Calculated properties

Crystal, Symmetry, measured, Method, Result
K3WOHS4, Pmn21, -, r²SCAN+rVV10, density 3.06 g/cm³; energy above competing phases -24 meV/atom; cohesive energy 4.18 eV/atom
OsReO6, Fm-3m, -, r2SCAN, density 7.51 g/cm³; energy above competing phases 7 meV/atom; cohesive energy 5.51 eV/atom; states at Fermi level 0.20 per eV per atom
TlIn3Br4, Pmm2, -, optB86b-vdW, density 5.60 g/cm³; energy above competing phases 4 meV/atom
K2ZnPF, P63/mmc, -, r²SCAN+rVV10, density 2.95 g/cm³; energy above competing phases 17 meV/atom; cohesive energy 3.11 eV/atom
AuGeAs, R3m, -, optB86b-vdW, density 7.83 g/cm³; energy above competing phases 92 meV/atom
K2Hf(BO3)2, R-3m, -, r2SCAN, density 4.44 g/cm³; energy above competing phases -40 meV/atom; cohesive energy 6.28 eV/atom
Zn3SbBr3, Pm, -, r²SCAN+rVV10, density 4.45 g/cm³; energy above competing phases 47 meV/atom; cohesive energy 2.38 eV/atom
NiRhH2, I4_1/amd, -, PBEsol, density 9.48 g/cm³; states at Fermi level 0.81 per eV per atom
Au2Al6Si, P-62m, -, PBEsol, density 6.47 g/cm³; states at Fermi level 0.33 per eV per atom
BeBrCl, Cmc2_1, -, r²SCAN+rVV10, density 3.08 g/cm³; energy above competing phases 5 meV/atom; cohesive energy 3.64 eV/atom
MgIn2F4, I4/mmm, -, r2SCAN, density 4.74 g/cm³; energy above competing phases 115 meV/atom; cohesive energy 4.03 eV/atom
CsAlO2, Fd-3m, -, r2SCAN, density 4.75 g/cm³; energy above competing phases -162 meV/atom; cohesive energy 5.26 eV/atom
Na2PdSe2, Cmc2_1, -, r2SCAN, density 4.58 g/cm³; energy above competing phases -38 meV/atom; cohesive energy 3.21 eV/atom
KAuO2, Cmcm, KAuO2 (Pmmm): density 7.06 g/cm³ (X-ray powder diffraction), r2SCAN, density 5.84 g/cm³; energy above competing phases 6 meV/atom; cohesive energy 3.39 eV/atom
La2H5, P6_3/mmc, -, r²SCAN+rVV10, density 4.99 g/cm³; energy above competing phases 43 meV/atom; cohesive energy 3.57 eV/atom; states at Fermi level 0.23 per eV per atom
Ra2BiTaO6, I4/m, -, r2SCAN, density 9.54 g/cm³; energy above competing phases -15 meV/atom; cohesive energy 5.73 eV/atom
Cs2CrF6, I4/mmm, -, r²SCAN+rVV10, density 4.17 g/cm³; energy above competing phases -43 meV/atom; cohesive energy 4.26 eV/atom
Cs3PO4, Pmmn, -, r2SCAN, density 4.67 g/cm³; energy above competing phases 14 meV/atom; cohesive energy 4.43 eV/atom
AlNb2O2(PO4)3, P1, -, r2SCAN, density 2.74 g/cm³; energy above competing phases 57 meV/atom; cohesive energy 6.01 eV/atom
LaN3, Fmmm, -, PBE, density 4.05 g/cm³; energy above competing phases 97 meV/atom; cohesive energy 5.57 eV/atom; states at Fermi level 0.71 per eV per atom
GeTe3I2, P-3m1, -, r²SCAN+D4, density 5.51 g/cm³; energy above competing phases 52 meV/atom
AgI, P6_3/mmc, "AgI (phase not stated): density 5.67 g/cm³ (298 K), cohesive energy 2.3 eV per atom", r2SCAN, density 6.71 g/cm³; cohesive energy 2.33 eV/atom
K3PtH6, P-3m1, -, PBEsol, density 2.64 g/cm³; states at Fermi level 0.10 per eV per atom
NiAs-type TiTe, -, -, PBE, density 6.82 g/cm³; energy above competing phases 110 meV/atom; cohesive energy 4.46 eV/atom; states at Fermi level 0.78 per eV per atom